Calculations on Ti₇O₉N₂ (#12) with DFT (r2SCAN) yield a photon-energy span of the optically clear window above the lowest-lying plasmon mode of 0.00 eV, a bandwidth of hyperbolic dispersion of 0.00 eV, a chroma in the L*a*b* color space of 22, a lightness L* of 52, a red–green coordinate a* of 11 and a colour coordinate b* of 19.
Calculations on Ti₂O₂N (#15) with DFT (r2SCAN) yield a photon-energy span of the optically clear window above the lowest-lying plasmon mode of 0.00 eV, a bandwidth of hyperbolic dispersion of 0.00 eV, a chroma in the L*a*b* color space of 14, a lightness L* of 53, a red–green coordinate a* of 14 and a colour coordinate b* of -4.